DFT results

Within LAK on r2SCAN geometries, an In atom (bonded to 5 O; 3.40 Å from the defect) at interstitial H (charge -1; as H on metal; nearest metals In at 1.7 Å, Ga at 2.9 Å, In at 3.0 Å, In at 3.4 Å and In at 3.4 Å) in amorphous In-Ga-Zn oxide (In:Ga:Zn = 3:1:2) (remark: such values missed their lab check, which had only other elements; a learned potential made the glass; usually not the lowest form at this charge) is found to have a ¹¹⁵In nuclear quadrupole coupling constant (C_Q) of -205 MHz. Within r²SCAN, tantalum (Im-3m, No. 229) (stretched equally in all directions within (100), thickness unconstrained) is found to have an average biaxial true stress at 15% equibiaxial strain of 24.7 GPa, an average biaxial true stress at 15.2% equibiaxial strain of 24.8 GPa, an average biaxial true stress at 15.5% equibiaxial strain of 24.7 GPa, an average biaxial true stress at 15.8% equibiaxial strain of 24.2 GPa and an average biaxial true stress at 16% equibiaxial strain of 22.5 GPa. Within HSE, free-standing 1T-PtSe2 monolayer with C at the Se site (remark: such values missed their lab check) is found to have a (+/0) defect level above the top of the valence band of -0.16 eV, a (+/0) defect level below the bottom of the conduction band of 2.14 eV and an absolute (+1/0) transition level (vacuum level = 0) of -6.30 eV. an anti-aligned SnS2-on-ZrS2 bilayer in the AbC AcB registry (stacking listed bottom to top, anions in uppercase, layers strained to a common in-plane lattice constant) was studied in HSE06-D3(BJ) on r2SCAN+rVV10 geometries (remark: not checked against measurements), where its electrostatic potential difference (vacuum above minus vacuum below) equals 11.8 mV.